{"formula": "low-density amorphous InGaZnO4 (5.53 g/cm³)", "case": "In atom (bonded to 5 O; to 6 O without the defect; 2.49 Å from the defect) at an O vacancy (charge 0; the missing O was bonded to 3 In and 1 Zn; nearest metals In at 1.7 Å, Zn at 2.0 Å, In at 2.5 Å, In at 2.9 Å and In at 2.9 Å)", "xc": "DFT (r2SCAN)", "remark": "not checked against measurements; a learned potential made the glass; with the core hole its sign may differ", "initial-state In 1s binding-energy shift (relative to its element's mean in the defect-free film) [eV]": 0.00, "initial-state In 1s binding-energy shift (relative to the same atom without the defect) [eV]": 0.37}
{"formula": "amorphous indium-gallium oxide (1:1 In:Ga)", "case": "In atom (bonded to 6 O; 3.46 Å from the defect) at an O vacancy holding one H (charge -1; as H on metal; the missing O was bonded to 3 In; nearest metals In at 1.6 Å, In at 2.1 Å, Ga at 3.1 Å, In at 3.5 Å and In at 3.6 Å)", "xc": "DFT (r2SCAN)", "remark": "not checked against measurements; a learned potential made the glass; it may ionize in a larger cell; metals trap two of the electrons, and in HSE06 such forms are almost never as stable as charge +1; without the cell's charged background, about 0.2 eV higher per unit of positive charge; with the core hole its sign may differ", "initial-state In 1s binding-energy shift (relative to its element's mean in the defect-free film) [eV]": -0.57, "initial-state In 1s binding-energy shift (relative to the same atom without the defect) [eV]": -0.21}
{"formula": "amorphous indium-gallium oxide (2:1 In:Ga)", "case": "In atom (bonded to 6 O; 3.83 Å from the defect) at interstitial H (charge -1; as H on metal; nearest metals Ga at 1.8 Å, In at 1.8 Å, In at 2.9 Å, Ga at 3.0 Å and Ga at 3.3 Å)", "xc": "DFT (r2SCAN)", "remark": "not checked against measurements; a learned potential made the glass; usually not the lowest form at this charge; without the cell's charged background, about 0.2 eV higher per unit of positive charge; with the core hole its sign may differ", "initial-state In 1s binding-energy shift (relative to its element's mean in the defect-free film) [eV]": -0.06, "initial-state In 1s binding-energy shift (relative to the same atom without the defect) [eV]": -0.01}
{"formula": "amorphous In-Ga-Zn oxide (In:Ga:Zn = 1:1:2)", "case": "In atom (bonded to 6 O; 3.39 Å from the defect) at interstitial H (charge -1; as H on metal; nearest metals Ga at 1.7 Å, In at 1.9 Å, Zn at 2.7 Å, In at 3.1 Å and Zn at 3.2 Å)", "xc": "DFT (r2SCAN)", "remark": "not checked against measurements; a learned potential made the glass; usually not the lowest form at this charge; without the cell's charged background, about 0.2 eV higher per unit of positive charge; with the core hole its sign may differ", "initial-state In 1s binding-energy shift (relative to its element's mean in the defect-free film) [eV]": -0.14, "initial-state In 1s binding-energy shift (relative to the same atom without the defect) [eV]": 0.10}
{"formula": "amorphous indium-zinc oxide (5:1 In:Zn)", "case": "In atom (bonded to 5 O; 3.28 Å from the defect) at an O vacancy holding two H (charge 0; as two H on metals; the missing O was bonded to 3 In; nearest metals In at 2.0 Å, In at 2.1 Å, In at 2.3 Å, In at 2.8 Å and In at 3.3 Å)", "xc": "DFT (r2SCAN)", "remark": "not checked against measurements; a learned potential made the glass; with the core hole its sign may differ", "initial-state In 1s binding-energy shift (relative to its element's mean in the defect-free film) [eV]": 0.03, "initial-state In 1s binding-energy shift (relative to the same atom without the defect) [eV]": -0.02}
{"formula": "amorphous In-Ga-Zn oxide (In:Ga:Zn = 1:3:2)", "case": "In atom (bonded to 5 O; 3.42 Å from the defect) at an O vacancy (charge 0; the missing O was bonded to 1 In, 1 Ga and 1 Zn; nearest metals Ga at 1.4 Å, Zn at 1.6 Å, In at 2.4 Å, Ga at 3.1 Å and In at 3.4 Å)", "xc": "DFT (r2SCAN)", "remark": "not checked against measurements; a learned potential made the glass; with the core hole its sign may differ", "initial-state In 1s binding-energy shift (relative to its element's mean in the defect-free film) [eV]": 0.26, "initial-state In 1s binding-energy shift (relative to the same atom without the defect) [eV]": -0.04}
{"formula": "amorphous InGaZnO_x (In/Ga/Zn molar ratio 3/1/2)", "case": "In atom (bonded to 6 O; 3.29 Å from the defect) at an O vacancy (charge 0; the missing O was bonded to 2 In and 1 Ga; nearest metals In at 1.7 Å, In at 1.9 Å, Ga at 2.3 Å, In at 3.3 Å and In at 3.7 Å)", "xc": "DFT (r2SCAN)", "remark": "not checked against measurements; a learned potential made the glass; it may ionize in a larger cell; with the core hole its sign may differ", "initial-state In 1s binding-energy shift (relative to its element's mean in the defect-free film) [eV]": -0.35, "initial-state In 1s binding-energy shift (relative to the same atom without the defect) [eV]": -0.14}
{"formula": "amorphous InGaZnO_x (In/Ga/Zn molar ratio 4/1/1)", "case": "In atom (bonded to 5 O; 2.56 Å from the defect) at interstitial H (charge +1; as a hydroxyl; nearest metals In at 2.4 Å, In at 2.6 Å, In at 2.7 Å, Zn at 2.7 Å and In at 3.1 Å)", "xc": "DFT (r2SCAN)", "remark": "not checked against measurements; a learned potential made the glass; without the cell's charged background, about 0.2 eV higher per unit of positive charge; with the core hole its sign may differ", "initial-state In 1s binding-energy shift (relative to its element's mean in the defect-free film) [eV]": 0.18, "initial-state In 1s binding-energy shift (relative to the same atom without the defect) [eV]": 0.35}
{"formula": "amorphous In-Ga-Zn oxide (In:Ga:Zn = 10:1:1)", "case": "In atom (bonded to 5 O; 3.56 Å from the defect) at an O vacancy holding one H (charge +1; as H on metal; the missing O was bonded to 2 In and 1 Ga; nearest metals Ga at 2.0 Å, In at 2.4 Å, In at 2.7 Å, In at 3.1 Å and In at 3.3 Å)", "xc": "DFT (r2SCAN)", "remark": "not checked against measurements; a learned potential made the glass; without the cell's charged background, about 0.2 eV higher per unit of positive charge; with the core hole its sign may differ", "initial-state In 1s binding-energy shift (relative to its element's mean in the defect-free film) [eV]": -0.17, "initial-state In 1s binding-energy shift (relative to the same atom without the defect) [eV]": 0.05}
{"formula": "amorphous InGaZnO_x (In/Ga/Zn molar ratio 5/1/6)", "case": "In atom (bonded to 5 O; 2.04 Å from the defect) at an O vacancy holding one H (charge -1; as H on metal; the missing O was bonded to 1 In and 3 Zn; nearest metals Zn at 1.6 Å, Zn at 1.8 Å, In at 2.0 Å, Zn at 2.2 Å and Zn at 3.1 Å)", "xc": "DFT (r2SCAN)", "remark": "not checked against measurements; a learned potential made the glass; it may ionize in a larger cell; metals trap two of the electrons, and in HSE06 such forms are almost never as stable as charge +1; without the cell's charged background, about 0.2 eV higher per unit of positive charge; with the core hole its sign may differ", "initial-state In 1s binding-energy shift (relative to its element's mean in the defect-free film) [eV]": 0.32, "initial-state In 1s binding-energy shift (relative to the same atom without the defect) [eV]": 0.11}
{"formula": "amorphous InGaZnO_x (In/Ga/Zn molar ratio 5/1/3)", "case": "In atom (bonded to 6 O; 2.58 Å from the defect) at an O vacancy (charge +2; the missing O was bonded to 1 In, 1 Ga and 2 Zn; nearest metals Zn at 2.0 Å, Zn at 2.3 Å, In at 2.6 Å, Ga at 2.9 Å and Ga at 3.2 Å)", "xc": "DFT (r2SCAN)", "remark": "not checked against measurements; a learned potential made the glass; includes a lasting rearrangement of the glass; without the cell's charged background, about 0.2 eV higher per unit of positive charge; with the core hole its sign may differ", "initial-state In 1s binding-energy shift (relative to its element's mean in the defect-free film) [eV]": -0.15, "initial-state In 1s binding-energy shift (relative to the same atom without the defect) [eV]": 0.20}
{"formula": "amorphous InGaZnO_x (In/Ga/Zn molar ratio 2/1/1)", "case": "In atom (bonded to 6 O; 3.62 Å from the defect) at an O vacancy holding one H (charge -1; as H on metal; the missing O was bonded to 2 In and 2 Zn; nearest metals Zn at 1.5 Å, In at 2.1 Å, In at 2.2 Å, Zn at 2.4 Å and In at 3.4 Å)", "xc": "DFT (r2SCAN)", "remark": "not checked against measurements; a learned potential made the glass; it may ionize in a larger cell; metals trap two of the electrons, and in HSE06 such forms are almost never as stable as charge +1; without the cell's charged background, about 0.2 eV higher per unit of positive charge; with the core hole its sign may differ", "initial-state In 1s binding-energy shift (relative to its element's mean in the defect-free film) [eV]": 0.09, "initial-state In 1s binding-energy shift (relative to the same atom without the defect) [eV]": -0.04}